An O atom (neighbours Ga at 1.88 Å (which has 4 O), Ga at 1.92 Å (4 O), In at 2.21 Å (5 O), In at 2.38 Å (5 O); 2.46 Å from the defect) at an O vacancy holding one H (charge +1; as H on metal; the missing O was bonded to 1 In, 2 Ga and 1 Zn; nearest metals Ga at 1.9 Å, In at 2.4 Å, Zn at 2.5 Å, Ga at 2.6 Å and Ga at 3.5 Å) in a-In–Ga–Zn–O with cation ratio In:Ga:Zn = 3:2:1 was studied in LAK ΔSCF on r2SCAN geometries (remark: not checked against measurements; a learned potential made the glass; without the cell's charged background, about 0.2 eV higher per unit of positive charge), where its O 1s core-level binding energy shift relative to the O average in the defect-free film equals 1.34 eV. Within r2SCAN ΔSCF, an O atom (of a hydroxyl; neighbours Ga at 1.84 Å (which has 4 O), In at 2.13 Å (6 O); H at 1.029 Å; 1.03 Å from the defect) at interstitial H (charge -1; as a hydroxyl; nearest metals Ga at 2.1 Å, Ga at 2.3 Å, In at 2.4 Å, Zn at 2.7 Å and Zn at 3.2 Å) in amorphous In-Ga-Zn oxide (In:Ga:Zn = 2:3:1) (remark: a learned potential made the glass; the structure isn't a minimum in HSE06; metals trap two of the electrons, and in HSE06 such forms are almost never as stable as charge +1; without the cell's charged background, about 0.2 eV higher per unit of positive charge) is found to have an O 1s core-level binding energy shift relative to the O average in the defect-free film of 0.89 eV. Within PBEsol ΔSCF on HSE06 geometries, an O atom (bonded to 1 H at 0.98 Å and 2 Zr at 2.21 to 2.31 Å; bonded to the added H; 5.4 Å into the amorphous ZrO2 from the interface) at interstitial H (charge +1; 5.1 Å into the amorphous ZrO2 from the interface) in a stack of amorphous ZrO2 on amorphous Al2O3 (remark: atoms' shifts narrowly missed their lab check; one small model of the interface; includes a wider rearrangement of the stack) is found to have an O 1s binding energy shift with respect to the same atom without the defect of 1.53 eV, an O 1s core-level shift in the initial-state approximation, with respect to the same atom in the absence of the defect of 0.75 eV and an O 1s ΔBE, final-state part (with defect minus without, same atom) of 0.78 eV. An O atom (bonded to 2 Si at 1.60 to 1.67 Å with an angle of 119°; 4.6 Å from the defect's centre; 1.8 Å into the amorphous SiO2 from the interface) at an O vacancy with 2 La in place of Hf and Zr beside it (charge 0; 0.8 Å into the orthorhombic Hf0.5Zr0.5O2 from the interface) in a stack of orthorhombic Hf<sub>0.5</sub>Zr<sub>0.5</sub>O<sub>2</sub>(100)/amorphous SiO<sub>2</sub> stack was studied in r2SCAN ΔSCF on HSE06 geometries (remark: atoms' shifts narrowly missed their lab check; one small model of the interface; the alloy is an ordered stand-in; includes a wider rearrangement of the stack; atoms move off their sites; includes this model's interface dipole), where its O 1s CLS referenced to the mean line inside the orthorhombic Hf<sub>0.5</sub>Zr<sub>0.5</sub>O<sub>2</sub> without the defect equals 2.10 eV. An O atom (bonded to 1 H at 0.98 Å, 1 Zn at 1.97 Å, 1 Ga at 1.98 Å and 1 In at 2.45 Å; bonded to the added H; 1.6 Å into the amorphous In3GaZn2O8 from the interface) at an In vacancy with added 2 H (charge +1; 1.5 Å into the amorphous In3GaZn2O8 from the interface) in a stack of amorphous Al2O3 on amorphous In3GaZn2O8 was studied in PBEsol ΔSCF on HSE06 geometries (remark: atoms' shifts narrowly missed their lab check; one small model of the interface; includes a wider rearrangement of the stack), where its O 1s binding energy shift with respect to the same atom without the defect equals 2.10 eV, its O 1s core-level shift in the initial-state approximation, with respect to the same atom in the absence of the defect equals 1.56 eV and its O 1s ΔBE, final-state part (with defect minus without, same atom) equals 0.54 eV. An O atom (bonded to 3 Al at 1.76 to 1.94 Å; 2.7 Å from the defect's centre; 3.6 Å into the amorphous Al2O3 from the electrode's outer plane) at interstitial Cl (2.2 Å into the amorphous Al2O3 from the electrode's outer plane) in a stack of amorphous Al2O3 between Mo(110) electrodes with 6.2 more O per nm² was studied in r2SCAN ΔSCF (remark: atoms' shifts narrowly missed their lab check; one small model of the interface; the stack has a lower, rebuilt form; includes a wider rearrangement of the stack), where its O 1s binding energy shift with respect to the same atom without the defect equals -0.89 eV. Within HSE06 ΔSCF on r2SCAN geometries, Al on La's site next to a vacancy of O in hexagonal La2O3 (space group P-3m1) (charge +2, on the O site with 6 La at 2.73 Å and the O site with 4 La at 2.37 to 2.45 Å, atom: O with 1 Al at 1.81 Å and 3 La at 2.38 to 2.43 Å, 1.8 Å from the defect) (remark: such values missed their lab check) is found to have an O 1s core-level shift relative to the same site in the perfect crystal of 0.88 eV and an O 1s BE shift referenced to the mean over O sites in the pristine host of 1.01 eV. Within PBEsol ΔSCF on r2SCAN+rVV10 geometries, an O atom (bonded to C; one of 2 alike) of intact adsorbed CoCp(CO)2 on bare Ge(100), with buckled dimers (p(2×2)) (coverage 0.78 per nm²) (remark: not checked against measurements; less sure, as electrons probably drifted into a level that the hole pulls down) is found to have a core-level O 1s binding-energy shift (relative to O bonded to C in gaseous CoCp(CO)2) of -0.46 eV.